First-principles data

Formula; Space group; Method; Remark; Energy of mixing from In4N3Cl3 and In4N3Br3 in the Cm structure [meV/atom]
In4N3Br2Cl; Cm; SCAN; doubtful: it includes the strain energy of another functional's geometry; -0.764